Simulation summary

HSEsol+SOC run on Ba5Zn4Cd2 in Amm2 (remark: doubtful: it includes the strain energy of another functional's geometry) finished: ΔH_mix relative to Ba₅Zn₆ (P6̄m2) and Ba₅Cd₆ (P6̄m2) = -6.446 meV atom⁻¹